* Mg2VO3 in P-3m1, trigonal, temperature: 300, mass of: V, mass: 24.3: Boltzmann equation in r²SCAN+U, with V's mass set to 24.3 (remark: without scattering by spins) κl,avg (300 K, BTE, r2SCAN+U, mass of one element modified) 42.29 W m⁻¹ K⁻¹, lattice thermal conductivity along the most conductive direction at room temperature from the Boltzmann transport equation (r2SCAN+U, atomic mass of one element changed) 43.79 W m⁻¹ K⁻¹, r2SCAN+U BTE phonon thermal conductivity κph in the direction of poorest heat conduction at room temperature, with one element's atomic mass changed 41.55 W m⁻¹ K⁻¹, lattice thermal conductivity anisotropy ratio κ_max/κ_min at room temperature (BTE, r2SCAN+U, one element's mass changed) 1.05, average isotopically pure lattice thermal conductivity at room temperature (BTE, r2SCAN+U, atomic mass of one element modified) 47.69 W m⁻¹ K⁻¹, κL along a at room temperature (r2SCAN+U BTE, one element's mass changed) 41.55 W m⁻¹ K⁻¹
* LiNbO3-type ZnTiO3 in R3c, temperature: 300, mass of: Zn, mass: 25.0: Boltzmann equation in r²SCAN+U, with Zn's mass set to 25 κl,avg (300 K, BTE, r2SCAN+U, mass of one element modified) 6.55 W m⁻¹ K⁻¹, lattice thermal conductivity along the most conductive direction at room temperature from the Boltzmann transport equation (r2SCAN+U, atomic mass of one element changed) 7.17 W m⁻¹ K⁻¹, r2SCAN+U BTE phonon thermal conductivity κph in the direction of poorest heat conduction at room temperature, with one element's atomic mass changed 6.24 W m⁻¹ K⁻¹, lattice thermal conductivity anisotropy ratio κ_max/κ_min at room temperature (BTE, r2SCAN+U, one element's mass changed) 1.15, average isotopically pure lattice thermal conductivity at room temperature (BTE, r2SCAN+U, atomic mass of one element modified) 6.58 W m⁻¹ K⁻¹, r2SCAN+U BTE mode-averaged phonon linewidth normalized by frequency at room temperature with mass substitution on one element 2.68 %
* NiSeO4 in Cmcm, orthorhombic, temperature: 300, mass of: Se, mass: 32.1: Boltzmann equation in r²SCAN+U, with Se's mass set to 32.1 (remark: without scattering by spins) κl,avg (300 K, BTE, r2SCAN+U, mass of one element modified) 11.08 W m⁻¹ K⁻¹, lattice thermal conductivity along the most conductive direction at room temperature from the Boltzmann transport equation (r2SCAN+U, atomic mass of one element changed) 14.05 W m⁻¹ K⁻¹, r2SCAN+U BTE phonon thermal conductivity κph in the direction of poorest heat conduction at room temperature, with one element's atomic mass changed 9.22 W m⁻¹ K⁻¹, lattice thermal conductivity anisotropy ratio κ_max/κ_min at room temperature (BTE, r2SCAN+U, one element's mass changed) 1.52, average isotopically pure lattice thermal conductivity at room temperature (BTE, r2SCAN+U, atomic mass of one element modified) 11.27 W m⁻¹ K⁻¹, κL along a at room temperature (r2SCAN+U BTE, one element's mass changed) 14.05 W m⁻¹ K⁻¹
* Mg2VCl6 in C2/m, monoclinic, temperature: 300, mass of: V, mass: 24.3: Boltzmann equation in r²SCAN+U+rVV10, with V's mass set to 24.3 (remark: without scattering by spins) κl,avg (300 K, BTE, r2SCAN+U, mass of one element modified) 7.95 W m⁻¹ K⁻¹, lattice thermal conductivity along the most conductive direction at room temperature from the Boltzmann transport equation (r2SCAN+U, atomic mass of one element changed) 11.61 W m⁻¹ K⁻¹, r2SCAN+U BTE phonon thermal conductivity κph in the direction of poorest heat conduction at room temperature, with one element's atomic mass changed 1.28 W m⁻¹ K⁻¹, average isotopically pure lattice thermal conductivity at room temperature (BTE, r2SCAN+U, atomic mass of one element modified) 8.12 W m⁻¹ K⁻¹, κL along a at room temperature (r2SCAN+U BTE, one element's mass changed) 5.60 W m⁻¹ K⁻¹, κph along b (300 K, Peierls–Boltzmann equation, r²SCAN+U, mass substitution on one element) 11.61 W m⁻¹ K⁻¹
* inverse spinel NiFe2O4 in Imma, orthorhombic, temperature: 300, mass of: Ni, mass: 184.0: Boltzmann equation in r²SCAN+U, with Ni's mass set to 184 (remark: without scattering by spins) κl,avg (300 K, BTE, r2SCAN+U, mass of one element modified) 20.87 W m⁻¹ K⁻¹, lattice thermal conductivity along the most conductive direction at room temperature from the Boltzmann transport equation (r2SCAN+U, atomic mass of one element changed) 21.60 W m⁻¹ K⁻¹, r2SCAN+U BTE phonon thermal conductivity κph in the direction of poorest heat conduction at room temperature, with one element's atomic mass changed 20.06 W m⁻¹ K⁻¹, lattice thermal conductivity anisotropy ratio κ_max/κ_min at room temperature (BTE, r2SCAN+U, one element's mass changed) 1.08, average isotopically pure lattice thermal conductivity at room temperature (BTE, r2SCAN+U, atomic mass of one element modified) 21.47 W m⁻¹ K⁻¹, κL along a at room temperature (r2SCAN+U BTE, one element's mass changed) 20.94 W m⁻¹ K⁻¹
* Na2Ni3O6 in C2/m, monoclinic, temperature: 300, mass of: Na, mass: 7.0: Boltzmann equation in r²SCAN+U, with Na's mass set to 7 (remark: without scattering by spins) κl,avg (300 K, BTE, r2SCAN+U, mass of one element modified) 19.37 W m⁻¹ K⁻¹, lattice thermal conductivity along the most conductive direction at room temperature from the Boltzmann transport equation (r2SCAN+U, atomic mass of one element changed) 28.82 W m⁻¹ K⁻¹, r2SCAN+U BTE phonon thermal conductivity κph in the direction of poorest heat conduction at room temperature, with one element's atomic mass changed 4.52 W m⁻¹ K⁻¹, lattice thermal conductivity anisotropy ratio κ_max/κ_min at room temperature (BTE, r2SCAN+U, one element's mass changed) 6.37, average isotopically pure lattice thermal conductivity at room temperature (BTE, r2SCAN+U, atomic mass of one element modified) 19.85 W m⁻¹ K⁻¹, κL along a at room temperature (r2SCAN+U BTE, one element's mass changed) 28.82 W m⁻¹ K⁻¹
* antipovite (Cu5O2(PO4)2), temperature: 300, mass of: P, mass: 74.9: Boltzmann equation in r²SCAN+U, with P's mass set to 74.9 (remark: without scattering by spins) κl,avg (300 K, BTE, r2SCAN+U, mass of one element modified) 1.61 W m⁻¹ K⁻¹, lattice thermal conductivity along the most conductive direction at room temperature from the Boltzmann transport equation (r2SCAN+U, atomic mass of one element changed) 2.16 W m⁻¹ K⁻¹, r2SCAN+U BTE phonon thermal conductivity κph in the direction of poorest heat conduction at room temperature, with one element's atomic mass changed 1.00 W m⁻¹ K⁻¹, lattice thermal conductivity anisotropy ratio κ_max/κ_min at room temperature (BTE, r2SCAN+U, one element's mass changed) 2.17, average isotopically pure lattice thermal conductivity at room temperature (BTE, r2SCAN+U, atomic mass of one element modified) 1.62 W m⁻¹ K⁻¹, κL along a at room temperature (r2SCAN+U BTE, one element's mass changed) 1.84 W m⁻¹ K⁻¹
* Cu2CdO4 in I4_1/a, tetragonal, temperature: 300, mass of: Cd, mass: 40.0: Boltzmann equation in r²SCAN+U, with Cd's mass set to 40 κl,avg (300 K, BTE, r2SCAN+U, mass of one element modified) 11.88 W m⁻¹ K⁻¹, lattice thermal conductivity along the most conductive direction at room temperature from the Boltzmann transport equation (r2SCAN+U, atomic mass of one element changed) 14.22 W m⁻¹ K⁻¹, r2SCAN+U BTE phonon thermal conductivity κph in the direction of poorest heat conduction at room temperature, with one element's atomic mass changed 10.71 W m⁻¹ K⁻¹, lattice thermal conductivity anisotropy ratio κ_max/κ_min at room temperature (BTE, r2SCAN+U, one element's mass changed) 1.33, average isotopically pure lattice thermal conductivity at room temperature (BTE, r2SCAN+U, atomic mass of one element modified) 11.98 W m⁻¹ K⁻¹, r2SCAN+U BTE mode-averaged phonon linewidth normalized by frequency at room temperature with mass substitution on one element 1.32 %